DFT results

Compound & Case & Functional & Remark & Energy of the interstitial C above the most stable state of C there [eV] \\
\hline
C diffusion along the coincidence interface of Ir(111) with Ti-terminated TiN(111) & matched at 16:13 surface cells, rotated by 13.9°, TiN strained by 0.8% and 0.8% & GGA-PBEsol & the same calculation in r2SCAN missed its lab check; an idealized interface & 0.00 \\